DFT results

Calculations on the point defect V_Hg^{0} in CsCl-type HgMn (space group Pm-3m, no. 221) (32-atom supercell) with r²SCAN yield a near-Fermi-level density of states (DOS, window half-width ≈ 0.4 eV) of 0.477 states/eV per atom, a total spin magnetic moment of the cell of 0.001 μ_B and a largest atomic spin magnetic moment of 4.262 μ_B.